DFT results

| Formula | Case | Functional | Remark | Result |
|---|---|---|---|---|
| amorphous InGaZnO4 of low density (5.53 g/cm³) | Zn atom (bonded to 4 O; 2.72 Å from the defect) at an O vacancy holding two H (charge +2; as one H on metal and a hydroxyl; the missing O was bonded to 1 In, 1 Ga and 1 Zn; nearest metals Zn at 1.9 Å, In at 2.1 Å, Ga at 2.7 Å, Zn at 3.4 Å and Zn at 3.4 Å) | LAK on r2SCAN geometries | such values missed their lab check; a learned potential made the glass | quadrupole coupling C_Q of ⁶⁷Zn 28.2 MHz |
| amorphous In-Zn oxide (In:Zn = 2:1) | Zn atom (bonded to 4 O at 1.95 to 2.00 Å), defect-free, quenched sample 2 | r2SCAN | such values missed their lab check; a learned potential made the glass | quadrupole coupling C_Q of ⁶⁷Zn -17.8 MHz; field-gradient asymmetry η 0.47 |
| amorphous InZnO_x (In/Zn = 1/2) | Zn atom (bonded to 4 O; 3.05 Å from the defect) at interstitial H (charge -1; as H on metal; nearest metals Zn at 1.5 Å, In at 2.2 Å, Zn at 2.5 Å, In at 2.6 Å and Zn at 2.8 Å) | LAK on r2SCAN geometries | such values missed their lab check; a learned potential made the glass; usually not the lowest form at this charge; includes a lasting rearrangement of the glass | quadrupole coupling C_Q of ⁶⁷Zn 11.5 MHz |
| amorphous In-Ga-Zn oxide (In:Ga:Zn = 2:1:1) | Zn atom (bonded to 3 O; to 4 O without the defect; 2.43 Å from the defect) at an O vacancy (charge 0; the missing O was bonded to 2 In and 2 Zn; nearest metals Zn at 1.6 Å, In at 1.9 Å, In at 2.2 Å, Zn at 2.4 Å and In at 3.5 Å) | HSE06 on r2SCAN geometries | such values missed their lab check; a learned potential made the glass | quadrupole coupling C_Q of ⁶⁷Zn 56.7 MHz |
| amorphous InZnO_x (In/Zn = 1/3) | Zn atom (bonded to 4 O at 1.91 to 2.06 Å), melt-quench model no. 1, without defects | r2SCAN | such values missed their lab check; a learned potential made the glass | quadrupole coupling C_Q of ⁶⁷Zn -21.6 MHz; field-gradient asymmetry η 0.83 |
| amorphous In-Ga-Zn oxide (In:Ga:Zn = 1:1:4) | Zn atom (bonded to 5 O at 1.96 to 2.12 Å), defect-free, quenched sample 1 | r2SCAN with semicore states | such values missed their lab check; a learned potential made the glass | quadrupole coupling C_Q of ⁶⁷Zn -20.7 MHz |
| non-crystalline In–Ga–Zn oxide with [In]:[Ga]:[Zn] = 2:2:1 | Zn atom (bonded to 5 O at 1.96 to 2.23 Å), melt-quench model no. 2, without defects | r2SCAN with semicore states | such values missed their lab check; a learned potential made the glass | quadrupole coupling C_Q of ⁶⁷Zn 12.1 MHz |
| amorphous GaZnO_x (Ga/Zn = 5/1) | Zn atom (bonded to 4 O; 3.85 Å from the defect) at interstitial H (charge -1; as a hydroxyl; nearest metals Zn at 2.4 Å, Ga at 2.4 Å, Ga at 2.9 Å, Ga at 3.1 Å and Ga at 3.6 Å) | HSE06 on r2SCAN geometries | such values missed their lab check; a learned potential made the glass; metals trap two of the electrons, and in HSE06 such forms are almost never as stable as charge +1; includes a lasting rearrangement of the glass | quadrupole coupling C_Q of ⁶⁷Zn -20.9 MHz |
| non-crystalline In–Ga–Zn oxide with [In]:[Ga]:[Zn] = 2:1:3 | Zn atom (bonded to 5 O; 3.90 Å from the defect) at interstitial H (charge -1; as H on metal; nearest metals Zn at 1.6 Å, Zn at 1.7 Å, In at 2.9 Å, In at 3.1 Å and Zn at 3.3 Å) | LAK on r2SCAN geometries | such values missed their lab check; a learned potential made the glass; usually not the lowest form at this charge | quadrupole coupling C_Q of ⁶⁷Zn 19.9 MHz |
| non-crystalline In–Ga–Zn oxide with [In]:[Ga]:[Zn] = 1:3:2 | Zn atom (bonded to 5 O at 2.01 to 2.19 Å), melt-quench model no. 5, without defects | HSE06 on r2SCAN geometries | such values missed their lab check; a learned potential made the glass | quadrupole coupling C_Q of ⁶⁷Zn -18.7 MHz |
| amorphous GaZnO_x (Ga/Zn = 2/1) | Zn atom (bonded to 5 O; 2.98 Å from the defect) at an O vacancy holding one H (charge +1; as H on metal; the missing O was bonded to 3 Ga; nearest metals Ga at 1.8 Å, Ga at 2.0 Å, Ga at 2.3 Å, Zn at 3.2 Å and Ga at 3.3 Å) | LAK on r2SCAN geometries | such values missed their lab check; a learned potential made the glass | quadrupole coupling C_Q of ⁶⁷Zn -17.9 MHz |
| amorphous GaZnO_x (Ga/Zn = 1/2) | Zn atom (bonded to 4 O; 2.78 Å from the defect) at an O vacancy (charge +2; the missing O was bonded to 2 Ga and 2 Zn; nearest metals Ga at 2.1 Å, Zn at 2.4 Å, Zn at 2.8 Å, Ga at 3.0 Å and Zn at 3.4 Å) | HSE06 on r2SCAN geometries | such values missed their lab check; a learned potential made the glass; includes a lasting rearrangement of the glass | quadrupole coupling C_Q of ⁶⁷Zn 30.4 MHz |